DFT results

Compound & Case & Theory & Remark & Quadrupole coupling C_Q of ¹⁷O [MHz] \\
\hline
amorphous InGaZnO4 (cooled at 3 K/ps) & O atom (bonded to 2 In and 1 Zn at 1.86 to 2.10 Å), defect-free, quenched sample 8 & LAK on r2SCAN geometries & such values missed their lab check; a learned potential made the glass & 3.99 \\